## PbTa2SiC2Ge2 (#3)
PBE results
mean bond length at the Si site for 2-fold coordination: 1.889 Å
mean bond length at the Ta site for 2-fold coordination: 2.031 Å

## Co2Ag2SiGe3 (#6)
PBEsol results
mean bond length at the Si site for 2-fold coordination: 2.274 Å
mean bond length at the Ge site for 2-fold coordination: 2.360 Å